First-principles data

[r2SCAN meta-GGA] (110) ZrCu2Zn surface [Fm-3m, #225], 10.8 Å thin film: work function = 4.0 eV
[HSE06 hybrid DFT] (10-10) La4AuAg2Ga surface [R-3m, #166], 6.1 Å thin film: work function = 3.0 eV
[HSEsol] (010) V11Cr surface [Cmmm, #65], 18.8 Å thin film: work function = 5.1 eV
[N12] (110) TaRuAu surface [I4mm, #107], 7.0 Å thin film: work function = 4.6 eV